formula & space group & system & functional & remark & result \\
\hline
o-hafnium dioxide & #29 & $\mathrm{Al_{Hf}}$–$\mathrm{Ta_{Hf}}$, charge +1, spin 1/2, about C1 symmetry, nucleus: O with 3 Hf at 2.02 to 2.22 Å, 2.68 Å from the atom with the most spin & HSE06 & the electron may be partly the host's own & smallest-magnitude principal value of the ¹⁷O hyperfine tensor -1.55 MHz; ¹⁷O HFC principal value A$_{ii}$ (second largest in magnitude) -1.75 MHz; largest-magnitude principal value of the ¹⁷O hyperfine tensor -29.2 MHz; core spin-polarisation contribution to A$_{iso}$(¹⁷O) 7.60 MHz \\
iridium adatom on molybdenum (100) & - & - & transition-state theory on PBEsol & the same calculation in r2SCAN+rVV10 missed its lab check on barriers; the prefactor is assumed, and may be tenfold off & k$_{ex}$ per path, adatom ↔ surface atom (T = 25 °C) 7.7e-06 s⁻¹; k$_{ex}$ per path, adatom ↔ surface atom (T = 100 °C) 0.024 s⁻¹; k$_{ex}$ per path, adatom ↔ surface atom (T = 250 °C) 240 s⁻¹; k$_{ex}$ per path, adatom ↔ surface atom (T = 400 °C) 39000 s⁻¹ \\